1. wurtzite AlN (P63mc), Re on Al's site, charge -1, spin 5/2, about C3v symmetry, nucleus: Al with 4 N at 1.88 to 1.90 Å, 5.3 Å from the atom with the most spin, mean of 6 alike: r2SCAN on HSE06 geometries (remark: the isotropic part lacks core polarization) isotropic hyperfine parameter a for ²⁷Al 1.71 MHz, axial part b of the aluminum-27 hyperfine interaction (A∥ = A_iso + 2b) 0.20 MHz